Calculated properties

| formula | theory | remark | result |
|---|---|---|---|
| O2 on Se's site in free-standing monolayer InSe | HSE06 | a lower bound, as the guest's own compounds aren't counted; not checked against measurements | formation energy when neutral (In-rich, with O from O2 gas) -3.61 eV; formation energy when neutral (Se-rich, with O from O2 gas) -2.32 eV |
| a vacancy of Se in free-standing monolayer 1T-HfSe2 | rev-vdW-DF2 | depends on the cell's size; not checked against measurements | formation energy when neutral (from solid Se) 2.71 eV; formation energy when neutral (Hf-rich) 0.80 eV; formation energy when neutral (Se-rich) 2.71 eV |
| Si substituting for W in free-standing monolayer 2H-WSe2 | rev-vdW-DF2 | a lower bound, as the guest's own compounds aren't counted; not checked against measurements | formation energy when neutral (W-rich, with Si from diamond-structure Si) 3.46 eV; formation energy when neutral (Se-rich, with Si from diamond-structure Si) 1.98 eV |
| single In atom adsorbed on a suspended 2H-MoSe2 monolayer | r2SCAN+rVV10 | not checked against measurements | formation energy when neutral (from solid In) 1.37 eV |
| substitutional Mo on the W site next to S vacancy in freestanding 2H-WS2 monolayer | HSE06 | a lower bound, as the guest's own compounds aren't counted; not checked against measurements | formation energy when neutral (W-rich, with Mo from bcc Mo) 1.48 eV; formation energy when neutral (S-rich, with Mo from bcc Mo) 0.11 eV |
| Cu substituting for S in free-standing monolayer 2H-MoS2 | HSE06 | a lower bound, as the guest's own compounds aren't counted; not checked against measurements | formation energy when neutral (Mo-rich, with Cu from fcc Cu) 1.92 eV; formation energy when neutral (S-rich, with Cu from fcc Cu) 3.38 eV |
| Pd substituting for Mo in free-standing monolayer 2H-MoTe2 | HSE06 | a hybrid suits the metal reservoir poorly; not checked against measurements | formation energy when neutral (from fcc Pd and bcc Mo) 1.85 eV |
| Br-for-S substitution in a freestanding monolayer of GaS | r2SCAN+rVV10 | a lower bound, as the guest's own compounds aren't counted; not checked against measurements | formation energy when neutral (Ga-rich, with Br from solid Br) 0.35 eV; formation energy when neutral (S-rich, with Br from solid Br) 1.82 eV |
| Ge_Se in free-standing monolayer 1T-PtSe2 | rev-vdW-DF2 | a lower bound, as the guest's own compounds aren't counted; not checked against measurements | formation energy when neutral (Pt-rich, with Ge from diamond-structure Ge) 0.60 eV; formation energy when neutral (Se-rich, with Ge from diamond-structure Ge) 1.04 eV |
| Sn on S's site in free-standing monolayer 1T-SnS2 | HSE06 | not checked against measurements | formation energy when neutral (from α-Sn and α-S) 1.92 eV; formation energy when neutral (Sn-rich) 1.24 eV; formation energy when neutral (S-rich) 3.28 eV |